clean Si(111)-2×2 with adatoms, reaction Si2H6(g) → Si2H5* + H* (dissociative adsorption; Si2H5 goes to the Si rest atom and H to the Si adatom) at an adatom and the nearest rest atom (bare Si and bare Si), 1.54 nm² cell by HSE06-D3(BJ)//r2SCAN+rVV10 (remark: not checked against measurements) → E<sub>ads</sub> of the unreacted molecule (negative = bound) -0.57 eV, energy of the product relative to the separated reactants -2.39 eV
α-cristobalite SiO2(101) with 4.9 single silanols per nm², etch step (*O)3ZrF + HCl(g) → (*O)2ZrClF···*OH (HCl adding across the Zr-O back bond; Zr in place of the reacting Si atom), 1.63 nm² cell by rev-vdW-DF2//r2SCAN+rVV10 (remark: not checked against measurements; a lower adsorbed state, with the proton already passed, may exist) → adsorption energy ΔE<sub>ads</sub> of the unreacted species (more negative = more strongly bound) -0.42 eV